{"compound": "PtNi3SiGe3", "space_group": "Pm", "system": "-2% biaxial strain in the (001) plane", "method": "SCAN", "N(E) within ~0.2 eV of EF [states/eV per atom]": 0.317}
{"compound": "rutile MnO2", "method": "DFT-PBE", "remark": "not the ground state; doubtful", "N(E) within ~0.2 eV of EF [states/eV per atom]": 0.101, "spin polarisation in the vicinity of the Fermi level [%]": 47.57}
{"compound": "TaV2MoS6", "space_group": "R3", "method": "DFT-r2SCAN", "remark": "doubtful", "N(E) within ~0.2 eV of EF [states/eV per atom]": 0.133, "spin polarisation in the vicinity of the Fermi level [%]": 39.19, "maximum atom-resolved spin moment [Bohr magnetons]": 2.137}
{"compound": "AlGaNAs", "space_group": "Pmm2, #25", "system": "lattice parameters set to GaAlNSb values", "method": "DFT-PBEsol", "N(E) within ~0.2 eV of EF [states/eV per atom]": 0.273, "⟨vF⟩ [10⁵ m/s]": 7.416}
{"compound": "L11 PtCo", "space_group": "R-3m, #166", "system": "uniaxial [0001] strain of -1.5%", "method": "DFT-PBE", "N(E) within ~0.2 eV of EF [states/eV per atom]": 1.030, "⟨vF⟩ [10⁵ m/s]": 3.980, "spin polarisation in the vicinity of the Fermi level [%]": -63.81, "maximum atom-resolved spin moment [Bohr magnetons]": 1.885, "observed": "unstrained PtCo (CuAuI type, P4/mmm): ordered moment = 1.6 μB (for Co, ordered)"}
{"compound": "MoW2Nb2", "space_group": "I4/mmm, #139", "system": "(001) in-plane biaxial strain of +4.5%, no out-of-plane cell relaxation", "method": "LDA (VWN)", "N(E) within ~0.2 eV of EF [states/eV per atom]": 0.599}
{"compound": "LaRu3Si2", "space_group": "P6/mmm", "system": "-3% uniaxial strain along [0001]", "method": "DFT-PBEsol", "N(E) within ~0.2 eV of EF [states/eV per atom]": 0.817}
{"compound": "ZrHfCN", "space_group": "P3m1, #156", "system": "uniaxial [1-100] strain of -2.4%", "method": "optB88-vdW", "N(E) within ~0.2 eV of EF [states/eV per atom]": 0.306, "⟨vF⟩ [10⁵ m/s]": 5.238, "strain-induced change in total energy [meV per atom]": 9.406, "stress along the uniaxial loading direction (positive for tension) [GPa]": -10.16}